Computed values

| Formula | Case | Functional | Remark | Thermochemical onset at 0 K [eV] |
|---|---|---|---|---|
| gas-phase dissociative ionization e⁻ + (SiMeCl2)2 → CH3SiCl2SiCl2CH2⁺ (rearranged) + H + 2 e⁻ | parent molecule: 1,1,2,2-tetrachloro-1,2-dimethyldisilane | PBE0-D3(BJ)//ωB97X-D3(BJ) | not checked against measurements | 10.02 |